First-principles data

crystal & symmetry & case & theory & remark & total spin moment m$_s$ of the cell [μ_B] & largest on-site spin moment [μ_B] \\
\hline
galena (PbS) & Fm-3m & neutral S-on-Pb antisite, 32-atom cell & LDA & doubtful: the moment doesn't fit the electron count, so bands are partly filled on this k-mesh & 0.749 & 0.200 \\
layered hexagonal aluminum nitride & P6$_3$/mmc & $\mathrm{O_{N}}$, 1 of 24 replaced & vdW-DF2 & doubtful & 0.250 & 0.018 \\
InGa$_3$TeSe$_3$ & P3m1 & $\mathrm{P_{Te}}$, (0001) biaxial strain ε$_∥$ = -0.75% (ordered-cell indexing), 1 of 4 sublattice sites & PBE0 & doubtful & 0.500 & 0.087 \\
K4Na4AsPCl2 & Pm & neutral P interstitial, 24-atom cell & GGA-PBEsol & - & 1 & 0.166 \\